Computed values

When Nb2SO3 in Pm is calculated with HSE06+D3(BJ), the volume is 14.1 Å³/atom.
When InAlPAs in P3m1, no. 156 (shear strain of +1.5% between the [1-100] and [0001] directions) is calculated with PBEsol (remark: doubtful), the mean electronic relative permittivity is 10.35 and the long-wavelength refractive index (mean over directions) is 3.217.
When Si5CGe4 in I-4m2, no. 119 is calculated with HSE06, the lowest optical phonon at the zone centre (negative if imaginary) is 83.70 cm⁻¹.
We ran PET-OMAD-S (machine-learned potential) on CsNa2BN2 in I4/mmm, no. 139 (remark: without LO-TO splitting) and found that its top optical phonon is 1612 cm-1.